Simulation summary

* Fe5Ag4Ni (Pmmm): PET-OMat-S (machine-learned potential) maximum zone-centre vibrational frequency of the computational cell 243.4 cm-1
* AlBiTaNbO8 (P2): MACE-MPA-0+D3(BJ) (machine-learned potential) maximum zone-centre vibrational frequency of the computational cell 782.6 cm-1
* CuNiAl3 (Cmcm): MACE-MPA-0 (machine-learned potential) maximum zone-centre vibrational frequency of the computational cell 334.8 cm-1
* MgCd5Ga2 (Amm2): PET-OMat-S (machine-learned potential) (remark: doubtful: it relaxed to a cell whose proportions differ from the given one's by over 8%) maximum zone-centre vibrational frequency of the computational cell 166.3 cm-1, excess enthalpy over a mechanical mixture of Cmcm Mg3Ga and Cmcm Cd3Ga -13.34 meV atom⁻¹
* LaB4C4 (P-6m2): MACE-MPA-0 (machine-learned potential) maximum zone-centre vibrational frequency of the computational cell 905.0 cm-1
* Si3Ge5 (Amm2): Tersoff (force field) maximum zone-centre vibrational frequency of the computational cell 481.4 cm-1, enthalpy of mixing ΔH_mix with respect to pure I4/mmm silicon and I4/mmm germanium 7.498 meV atom⁻¹
* Pd3TeS2 (R32): PET-OMAD-S (machine-learned potential) maximum zone-centre vibrational frequency of the computational cell 250.2 cm-1
* LuScMn2Fe2C4 (C2): MACE-MPA-0 (machine-learned potential) maximum zone-centre vibrational frequency of the computational cell 761.8 cm-1, excess enthalpy over a mechanical mixture of F222 LuScMn4C4 and F222 LuScFe4C4 6.343 meV atom⁻¹
* BiSb3Se4Cl4 (Cm): MACE-MPA-0+D3(BJ) (machine-learned potential) maximum zone-centre vibrational frequency of the computational cell 208.7 cm-1, excess enthalpy over a mechanical mixture of P21/m SbSeCl and P21/m BiSeCl 0.989 meV atom⁻¹
* La2Y6Ag3Au (I4mm): MACE-MPA-0 (machine-learned potential) maximum zone-centre vibrational frequency of the computational cell 119.7 cm-1, excess enthalpy over a mechanical mixture of P4/mmm LaY3Ag2 and P4/mmm LaY3Au2 -0.370 meV atom⁻¹
* Pb2AlBiO6 (Fm-3m): BLYP+D3(BJ) maximum zone-centre vibrational frequency of the computational cell 659.2 cm-1
* Co11PbSi4 (Pm-3m): GGA-PBEsol maximum zone-centre vibrational frequency of the computational cell 365.2 cm-1
* Au6Sn2Bi3Sb (Amm2): PET-OMAD-S (machine-learned potential) maximum zone-centre vibrational frequency of the computational cell 128.2 cm-1, excess enthalpy over a mechanical mixture of I4/mmm Au3SnSb2 and I4/mmm Au3SnBi2 1.186 meV atom⁻¹
* BaSrMg12Zn8 (P-6m2): GGA-PBEsol maximum zone-centre vibrational frequency of the computational cell 266.8 cm-1, excess enthalpy over a mechanical mixture of P-6m2 BaMg6Zn4 and P-6m2 SrMg6Zn4 -0.426 meV atom⁻¹
* Cu3NiAl6 (Amm2): MACE-MPA-0 (machine-learned potential) maximum zone-centre vibrational frequency of the computational cell 319.4 cm-1
* Rb3RhCl2F4 (C2/m): GGA-PBEsol maximum zone-centre vibrational frequency of the computational cell 497.5 cm-1